Computed values

RPBE + harmonic transition-state theory on rescaled rev-vdW-DF2 geometries and vibrations predicts that migration of the F atom deeper into NiAl at its Al-terminated (100) surface (weakest-bound F_ads of 3 per cell (4.5 atoms nm⁻²), starting in the first 2.15 Å below the surface and ending 2.15–4.3 Å below it, both at minimum-energy sites, coadsorbates staying on the surface) (remark: not checked against measurements; metastable, as a structure with another adatom moved lies lower) has a rate constant at 200 °C expressed as log₁₀(k/s⁻¹) of 2.3, a rate constant at 300 °C expressed as log₁₀(k/s⁻¹) of 4.1 and a rate constant at 400 °C expressed as log₁₀(k/s⁻¹) of 5.4.
rev-vdW-DF2 gives a single Co dopant replacing a host atom 0.7 Å under the Ru(10-10) surface (remark: this method missed its lab check on pure metals; its moment differs between functionals, so its structure may too) a substitution energy relative to bulk Ru and ferromagnetic bulk Co of 0.15 eV.
G0W0@ωB97X-D3(BJ)//ωB97X-D3(BJ) gives gaseous Re(OH)2 (name: dihydroxorhenium) (remark: not checked against measurements; a ground state's spin is unsure) an ionisation energy of occupied level 7, counted from the highest, degenerate levels grouped of 13.3 eV, an ionisation energy of occupied level 8, counted from the highest, degenerate levels grouped of 13.5 eV, an ionisation energy of occupied level 9, counted from the highest, degenerate levels grouped of 14.3 eV, an ionisation energy of occupied level 10, counted from the highest, degenerate levels grouped of 16.6 eV, an ionisation energy of occupied level 11, counted from the highest, degenerate levels grouped of 18.3 eV and an ionisation energy of occupied level 12, counted from the highest, degenerate levels grouped of 30.7 eV.
PBEsol ΔSCF on r2SCAN+rVV10 geometries gives an Al atom (bonded to 3 C, and to O of the surface) of intact adsorbed AlEt3 on dried amorphous SiO<sub>2</sub> surface with strained, exposed Si and a free OH density of 1.4 nm⁻² (coverage = 0.69/nm2) (remark: not checked against measurements; one small patch, and a learned potential made the glass; the surface is metastable, as it has a lower form; at best metastable, as a reacted form is lower) an Al 2p3/2 core-level shift (CLS) referenced to Al with 3 bonded C neighbors in the isolated AlEt3 molecule of -1.32 eV.
r2SCAN+rVV10 gives the etch step HBr(g) → Br (on 2 Zn) + H (on 1 O), with the surface's O-Zn formed, and F-Zn and O-Zn parted (HBr splitting its H-Br bond, starting over Zn and O) on fluorinated w-ZnO(10-10) bearing 11.9 F per nm² (cell area 1.34 nm²) (remark: the surface is metastable, as it has a lower form) a zero-point contribution to the adsorption energy of the reactant of 0.04 eV and a zero-point energy difference, product minus isolated reactants of 0.15 eV.
HSE06 gives C on the O site adjacent to C on the Al site in alpha-Al<sub>2</sub>O<sub>3</sub> (charge 0, spin 1/2, about C1 symmetry, nucleus: O with 1 C at 1.36 Å and 3 Al at 1.93 to 2.23 Å, 2.36 Å from the atom with the most spin) a ¹⁷O A-tensor eigenvalue of smallest magnitude of -9.70 MHz, a ¹⁷O principal hyperfine coupling constant (middle by magnitude) of -11.8 MHz, a ¹⁷O A-tensor eigenvalue of largest magnitude of -26.1 MHz and a core contribution to the ¹⁷O Fermi contact term of 2.79 MHz.
rev-vdW-DF2 gives the reaction AlI3* → AlI2* + I* on Al-terminated Al3Ta(110) precovered with 7.2 Br per nm² (1.4 nm² cell) (remark: this method missed its lab check on clean surfaces' barriers; the layer has a lower arrangement that the search missed; the surface itself rearranges; counts from the reactant's rearranged layer; may include a further rebuilding of the surface; any barrier to entering the layer is left out) an E<sub>a</sub>,app (from the gas-phase reactant) of -0.44 eV.
r2SCAN on r2SCAN+rVV10 geometries gives a surface Hf atom (bonded to 4 O and 2 F, and to F of the adsorbate; 0.9 Å below the adsorbate-free surface's top heavy atom) beside reacted MoF6 (split into F5Mo (on Hf and O) and F (on Hf)) on fluorinated m-HfO<sub>2</sub>(001) with 7.6 bridging F/nm² (coverage = 0.95/nm2) (remark: one of several forms of this termination; the surface is metastable, as it has a lower form; other products may be lower) a Bader charge on Hf in the ground state of 2.74 e and a Bader charge of Hf with the core hole (hole charge included) of 2.93 e.
HSE06 gives interstitial H adjacent to a substitutional Si impurity in Ge-I (total spin moment of 0 μB in the +1 charge state and 1 μB in the 0 charge state) (remark: one charge is never the lowest (negative U); such barriers missed their lab check, and real ones can be far lower) a classical hole capture barrier at charge 0 from the configuration coordinate diagram of 1.59 eV.
LAK on r2SCAN geometries predicts that β-Ga<sub>2</sub>O<sub>3</sub> (space group C2/m) doped with 1.6×10²¹ cm⁻³ V (4.17% substitution on the Ga sublattice) (ordered neutral dopants, site CN = 6 (O neighbors), undoped-host lattice (r2SCAN), site sym. m, w/o SOC) (remark: not checked against measurements) has a mean energy of the second-lowest majority-spin V d level in the conduction band relative to the VBM of 5.87 eV, a lower edge of the second-lowest majority-spin V d resonance in the conduction band relative to the valence band maximum of 5.37 eV, an upper band edge of the 2nd-lowest V d level (majority spin) in the CB above the VB edge of 6.37 eV, a filling fraction of the second-lowest V d level in the conduction band for the majority spin of 0.0 % and a V weight of the second-lowest majority-spin V d level in the CB of 55 %.
G0W0@ωB97X-D3(BJ)//ωB97X-D3(BJ) gives gaseous HfCp2F2 (name: bis(cyclopentadienyl)difluorohafnium) (remark: not checked against measurements) an ionisation energy of occupied level 13, counted from the highest, degenerate levels grouped of 14.1 eV, an ionisation energy of occupied level 14, counted from the highest, degenerate levels grouped of 14.5 eV, an ionisation energy of occupied level 15, counted from the highest, degenerate levels grouped of 17.9 eV, an ionisation energy of occupied level 16, counted from the highest, degenerate levels grouped of 18.3 eV, an ionisation energy of occupied level 17, counted from the highest, degenerate levels grouped of 22.9 eV and an ionisation energy of occupied level 18, counted from the highest, degenerate levels grouped of 27.4 eV.
HSE06 gives Ga on Hf's site next to N on O's site in HfZrO4 in Pc (an ordered alloy, in its lowest form at each charge) (remark: its two charges lie on unlike sites or axes; not checked against measurements) a charge-state transition level (+/2-) referenced to the VBM of 2.37 eV, a linear pressure coefficient of ε(+1/-2) − E<sub>VBM</sub> of -2 meV/GPa and a pressure coefficient of the energy separation from the (+1/-2) level up to the CBM of 13 meV/GPa.
r2SCAN+rVV10 predicts that one H atom on free-standing monolayer h-BN with a single B vacancy whose 3 rim atoms are replaced by O (remark: barely checked against measurements) has an E<sub>b</sub> (most stable site, vs. free atom, positive when bound) of 0.07 eV, a relative energy at the most stable site, ½ H<sub>2</sub> reference of 2.25 eV and a change in adsorption energy from the pristine sheet to the deepest site, negative if more strongly bound of 0.00 eV.
rev-vdW-DF2 gives an ordered monolayer of the phosphonic acid C12H27O3P (R-PO(OH)2 → RPO3H* + ½ H2, R = dodecyl) on bare (100) surface of ZrN (surface density 4.77 molecules per nm², 1 in each cell) a total number of gauche linkages in the tails of 0 per cell, a number of adsorbate–surface bonds averaged over the molecules of 2 per molecule and an average distance from the adsorbate's O to the surface Zr atoms it is bonded to of 2.20 Å.
r2SCAN+rVV10 predicts that a gain peak (mostly the bend of OH bonded to Al and In) in the infrared difference spectrum (after less before, reacting groups only, field normal to the surface, 20 cm-1 line width) of the step O-AlCl2* + H2O → O-AlCl(OH)* + HCl (earlier: AlCl3 monomer binds at O-H and loses Cl as HCl) on amorphous InGaZnO<sub>4</sub> with 6.9 OH/nm² (1.2 nm² surface cell) (remark: such values missed their lab check in r2SCAN+rVV10; one small patch, and a learned potential made the glass; noisy force constants; the product may have lower forms) has a harmonic vibrational frequency of 1140 1/cm.
LC-ωPBE-D3(BJ)/SMD//B3LYP-D4 predicts that cleavage of the Si-C bond in SiF<sub>3</sub>-C<sub>2</sub>H<sub>5</sub> by aqueous OH⁻, a cluster model for as-deposited and plasma-treated low-k dielectrics (with 3 extra explicit water molecules and 1 M etchant, via an associative route other than the lowest route identified) (remark: this method missed its lab check) has a Gibbs energy of activation at 25 °C taken as the largest increase from the reactants or any preceding minimum of 146.1 kJ mol⁻¹.
r2SCAN+rVV10 gives perovskite BaTiO3 with 1 Ce for Ti in 8 formula units (stress-free, space group R3m, pseudocubic axes a ≤ b ≤ c) (remark: not checked against measurements) a unit-cell edge length a of 4.073 Å, a unit cell parameter b of 4.073 Å, a c of 4.073 Å, a cell volume per formula unit of 67.58 Å^3, a ⟨B–X–B⟩ angle (B = octahedral cation, X = bridging anion) of 170.8 deg and a maximum angular distortion of the unit cell from 90° of 0.2 deg.
r²SCAN gives W interstitial migration in MoC (molybdenum carbide) in P-6m2, no. 187 a tungsten Bader net charge in the minimum-energy state of 1.50 e, a local magnetic moment on W in the most stable configuration of 0 Bohr magnetons, a defect relaxation volume in the ground state of 19.3 Å^3 and a nearest tungsten-carbon separation in the lowest-energy state of 2.17 Å.
RPBE//rev-vdW-DF2 gives atomic bromine on the silicon-terminated (112) face of tetragonal MoSi<sub>2</sub> precovered with oxygen at 12.1 atoms/nm² (supercell area of 1.24 nm²) (remark: the same calculation in rev-vdW-DF2 missed its lab check on clean surfaces; the surface itself rearranges; the layer rearranges into a higher form than its reference, and a lower one may exist; the layer has a lower arrangement that the search missed; may include a further rebuilding of the surface) a ΔE<sub>ads</sub> (negative for stable adsorption) of -2.77 eV and a change in adsorption energy relative to the clean surface (positive = weaker binding) of 0.12 eV.
LDA predicts that anatase TiO2 with 1 Lu for Ti and 1 F for O in 16 formula units (lowest arrangement found, stress-free, space group Pmm2, the ideal anatase cell's axes a ≤ b) (remark: not checked against measurements) has a unit-cell edge length a of 3.750 Å, a unit cell parameter b of 3.764 Å, a c of 9.622 Å and a cell volume per formula unit of 33.95 Å^3.
dielectric-dependent r2SCAN hybrid on r2SCAN geometries gives Si on C's site at the C core of the basal 90° Shockley partial in SiC in P63mc (4H polytype, Burgers vector 1/3⟨1-100⟩, line along ⟨11-20⟩, glide plane (0001), core structure: glide set, with the double-period reconstruction, one defect per 12.3 Å of line) (remark: the same calculation in r2SCAN missed its lab check in Si) a dislocation binding energy of the defect with charge 0, positive if attractive of 3.12 eV.
r²SCAN gives a vacant N site adjacent to Si on the Al site in wurtzite AlN in P6<sub>3</sub>mc, no. 186 (total spin moment of 1 μB in the +1 charge state and 0 μB in the 0 charge state) (remark: such values missed their lab check) an emission bandwidth at 0 K for electron capture by a center of charge +1 of 0.49 eV and an emission linewidth at 0 K for hole capture by the 0 charge state of 0.53 eV.
rev-vdW-DF2 predicts that CCHCHCHCHC adsorbed on Ir(100) has an adsorbate net charge from Bader charge analysis of -0.89 e, a ΔWF on adsorption, 1.19 nm² per adsorbate of -0.74 eV and a largest harmonic frequency of the adsorbed species of 2979 1/cm.
RPBE predicts that an isolated Pt adatom at the B-type step (triangular microfacet) on Mg(0001) (remark: the adatom is metastable, as it's lower once it enters or rearranges the surface) has a step-foot site energy referenced to the terrace of -0.899 eV.